When silicon incorporated on the antimony sublattice (Si_Sb) in PdNiSb (F-43m) (1 of 8 replaced) is calculated with PET-MAD-S 1.6 (machine-learned potential), the ΔE_sub is 0.43 eV.
When platinum incorporated on the ruthenium sublattice (Pt_Ru) in Mo2Ru3Ni3 (P-6m2) (1 of 9 replaced) is calculated with MS0 (remark: doubtful: it includes the strain energy of another functional's geometry), the ΔE_sub is -0.74 eV.
When phosphorus incorporated on the arsenic sublattice (P_As) in AgIn3As2S2 (P-4m2) (1 of 8 replaced) is calculated with PET-OMat-S (machine-learned potential), the ΔE_sub is -0.02 eV.
We ran MS0 on fluorine incorporated on the oxygen sublattice (F_O) in Sr3CaIrO6 (R-3c) (1 of 24 replaced) (remark: doubtful: it includes the strain energy of another functional's geometry) and found that its ΔE_sub is -0.86 eV.
When phosphorus incorporated on the sulfur sublattice (P_S) (site 3 of 4) in W2MoVS8 (Imm2) (1 of 16 replaced) is calculated with rVV10, the ΔE_sub is 1.85 eV.
When Ga substituting for Tl in AgCuTl2Cl6 (I4/mmm) (1 in 8) is calculated with GGA-PBEsol (remark: doubtful: the cell's symmetry or starting geometry may have kept it from a lower structure), the ΔE_sub is 0.96 eV.
When titanium incorporated on the indium sublattice (Ti_In) (site 2 of 2) in monoclinic indium orthovanadate (C2/m) (1 of 4 replaced) is calculated with r²SCAN, the ΔE_sub is -3.34 eV.
When silicon incorporated on the beryllium sublattice (Si_Be) in beryllium monoxide (P4_2/mnm) (1 of 16 replaced) is calculated with r²SCAN, the ΔE_sub is 6.60 eV.
When phosphorus incorporated on the carbon sublattice (P_C) (next to 3 Mo and 1 Si) in MoSi2C3 (P6_3mc) (1 of 24 replaced) is calculated with LDA (remark: doubtful: it includes the strain energy of another functional's geometry), the ΔE_sub is -0.33 eV.
We ran GGA-PBEsol on antimony incorporated on the tin sublattice (Sb_Sn) in AuSnBi (P3m1) (1 of 9 replaced) and found that its ΔE_sub is 0.03 eV.
When gallium incorporated on the zinc sublattice (Ga_Zn) in CsRb3Zn2Sn2 (Pm) (1 of 8 replaced) is calculated with r2SCAN+D3(BJ)-ATM (remark: doubtful: it includes the strain energy of another functional's geometry), the ΔE_sub is 0.17 eV.
We ran r²SCAN on silver incorporated on the tungsten sublattice (Ag_W) in hexagonal tungstia (P6/mmm) (1 of 6 replaced) and found that its ΔE_sub is 13.63 eV.